Compound & System & Method & Remark & Quadrupole coupling C_Q of ⁶⁷Zn [MHz] \\
\hline
amorphous Ga-Zn oxide (Ga:Zn = 1:1) & Zn atom (bonded to 4 O at 1.90 to 2.05 Å), defect-free, quenched sample 6 & r²SCAN with semicore states & such values missed their lab check; a learned potential made the glass & -22.4 \\